| Formula | Space group | Case | Functional | Remark | Result | experiment |
|---|---|---|---|---|---|---|
| Si vacancy with added 3 H near the interface of SiO2 on the polar faces of 4H-SiC | - | 3.2 Å into the 4H-SiC from interface 1, the Si face, (0001), of 4H-SiC against SiO2 | HSE06 | one site in one model; the defect moves or rebonds away from this site; not checked against measurements | binding energy (positive if bound) relative to 3 separate atoms of interstitial H 7.0 Å into the 4H-SiC (Fermi level at the VBM of 4H-SiC) 3.89 eV; binding energy (positive if bound) relative to 3 separate atoms of interstitial H 7.0 Å into the 4H-SiC (Fermi level at mid-gap of 4H-SiC) 11.50 eV | - |
| HF2⁻-mediated Ge–O cleavage of Ge(OH)2F-OSiH3, a cluster model of oxidized SiGe, in aqueous solution | - | 3 further explicit waters, etchant at 1 mol/L, associative path | PBE0-D3(BJ)/SMD//B3LYP-D4 | this method missed its lab check | effective activation Gibbs energy at 25 °C (maximum rise above the lowest preceding minimum, reactants included) 35.5 kJ/mol; log10 k (Eyring, per bond, k in s⁻¹, 25 °C, 1 M etchant) 6.6 | - |
| substrate-free Hf0.5Zr0.5O2 film with a thickness of 4 cation layers, cut parallel to the (001) plane of the polar Pca21 crystal | - | polar axis c, Hf and Zr in alternate planes, with 2 × (O replaced by 2 F) on each face per 26 Å² cell, faces named by its polarization as cut | r²SCAN+rVV10 | not checked against measurements; the film left that phase as it relaxed, and what it became depends on the search | layer-averaged cation Bader charge (cation layer 1, numbered from the positive face of the polarisation) 2.77 e; layer-averaged cation Bader charge (cation layer 2, numbered from the positive face of the polarisation) 2.66 e; layer-averaged cation Bader charge (cation layer 3, numbered from the positive face of the polarisation) 2.66 e; layer-averaged cation Bader charge (cation layer 4, numbered from the positive face of the polarisation) 2.77 e | - |
| MoO2Cl2* + AlH2* → AlH2Cl* + MoO2Cl* on Mo(110) | - | - | harmonic transition-state theory on RPBE//rev-vdW-DF2 | close to its periodic image, so may depend on the cell's size; only an estimate, as no saddle converged | log10 of the forward rate constant in site⁻¹ s⁻¹ at 200 °C and unit coverages 6.9; log10 of the forward rate constant in site⁻¹ s⁻¹ at 300 °C and unit coverages 8.0; log10 of the forward rate constant in site⁻¹ s⁻¹ at 400 °C and unit coverages 8.7; log10 of the reverse rate constant in s⁻¹ at 300 °C, per site at unit coverages 3.2 | - |
| a-InGaZnO4 (low density, 5.24 g/cc) | - | O atom (neighbours Ga at 1.86 Å (which has 4 O), In at 2.19 Å (5 O), In at 2.33 Å (5 O), In at 2.36 Å (5 O)), defect-free, quenched sample 5 | LAK ΔSCF on r²SCAN geometries | not checked against measurements; a learned potential made the glass | O 1s XPS binding energy shift vs. the mean over O atoms in the defect-free film -0.06 eV | - |
| the reaction SiH* → H* + Si* on Ru/Si-terminated CsCl-type RuSi(110) | - | - | r²SCAN+rVV10//rev-vdW-DF2 | the same calculation in rev-vdW-DF2 missed its lab check | energy barrier for the surface reaction from the adsorbed initial state 0.58 eV | - |
| Bi3Rh | Pnma | r2SCAN structure, axes b < a < c | HSE06 + Boltzmann transport with a constant mean free path | the same calculation in r2SCAN missed its lab check; without dispersion, so weakly bound layers or chains may lie too far apart; the mean Hall coefficient's sign depends on the scattering that is assumed; so anisotropic that a polycrystal's value can lie far from the mean | ordinary R_H (B ∥ a, B → 0, 295 K) 1.10 ×10⁻¹⁰ m³/C; ordinary Hall coefficient R_0 at 295 K in a weak field parallel to b (negative for electron-like carriers) 0.548 ×10⁻¹⁰ m³/C; ordinary weak-field Hall coefficient at 295 K with the field along the c axis (negative for electron-like carriers) 5.68 ×10⁻¹⁰ m³/C; ordinary Hall coefficient R_0 in the weak-field limit at 295 K, averaged over directions (negative for electron-like carriers) 2.44 ×10⁻¹⁰ m³/C | - |
| cobalt disilicide | Fm-3m | Mg diffusion via vacancies, on Si's site, paired with a vacancy of Si | PBEsol on r²SCAN geometries | not checked against measurements; the host rearranges differently round the pair and the lone vacancy | solute–vacancy binding enthalpy at 0 K (positive when the pair is bound) 0.47 eV | - |
| a-SiO2 slab with 4.1 surface OH per nm² | - | reaction [CHO2]* + MoCl5 → Cl* + [CHO2]MoCl4 at a full inhibitor layer of HCOOH (bound by HCOOH + OH* → CHO2* + H2O; 4.1 per nm²), less one molecule per cell,, 1.45 nm² cell | optB88-vdW//r²SCAN+rVV10 | not checked against measurements; one patch of a glass that a learned potential made; the separated products may be too high; the slab has a lower form | ΔE, separated reactants → separated products 0.25 eV | - |
| regular Si-O bond near the interface of HfO2/SiO2 on Si(001) | - | 1.7 Å into the amorphous SiO2 from interface 1, the upper (001) face of Si against SiO2, total charge 0, reaction: among the atoms of Si-O + H2, a step that breaks Hf-H and H-H and forms O-H and Si-H | r²SCAN+rVV10 | one path at one site in one model; not checked against measurements | E_IS relative to neutral site + H2(g) -0.35 eV; final-state energy on the reaction path, measured from the unreacted neutral site and isolated H2 1.66 eV | - |
| bare GaAs(110) facet | - | reaction SiMe3(NMe2) → SiMe3* + NMe2* (dissociative adsorption), 1.35 nm² cell | RPBE//r²SCAN+rVV10 | not checked against measurements | reactant adsorption energy (negative if bound) 0.48 eV; overall reaction energy, from the separated reactants to the product 0.89 eV | - |
| N on O's site in amorphous In-Ga-Zn oxide (In:Ga:Zn = 1:4:1) | - | at an O site originally bonded to Ga at 1.83 Å, Ga at 1.87 Å, Ga at 1.97 Å | DD-PBE0 | a learned potential made the glass; not checked against measurements, and a related check on crystals missed; one site in one model | (+/−) charge transition level below the CBM 1.80 eV; (+/−) charge transition level above the VBM 2.33 eV | - |
| the gas-phase reaction Ru(C6H6) + C6H5OH → RuH(OC6H5)(C6H6) | - | second reactant: a molecular model of a phenolic hydroxyl; surface modeled: an oxidised carbon mask, or a resist | ωB97X-V | - | Hirshfeld charge of Ru in the first reactant 0.20 e | - |
| clean m-ZrO2(-111) | - | surface Zr atom (bonded to 6 O, and to F of the adsorbate; 1.4 Å below the adsorbate-free surface's top heavy atom) beside intact adsorbed hexafluoroacetylacetone (enol), coverage 0.75 per nm² | HSE06 ΔSCF on r²SCAN+rVV10 geometries | its lab check passed, but had no case like this; at best metastable, as a reacted form is lower; less sure for a transition metal in a compound | binding energy offset of the zirconium 3d5/2 photoemission peak from the substrate's own peak 0.19 eV | - |
| dinickel silicide (011) | Pnma | outer planes as cut: Ni2/Si2/Si2/Ni2 at depths of 0.0/0.2/1.1/1.2 Å, axes: 5.0 × 3.7 × 7.0 Å | optB88-vdW//rev-vdW-DF2 | not checked against measurements | E_vac − E_F 5.10 eV | Ni2Si (Pnma): work function = 4.94 eV |
| cubic (zinc blende) AlN with 2.08% cation substitution by Zn and 2.08% anion substitution by O | - | stress-free, one quasi-random Al47ZnN47O cell | HSE06 on r²SCAN+rVV10 geometries | not checked against measurements | energy referenced to the wurtzite polymorph 50.9 meV per formula unit | - |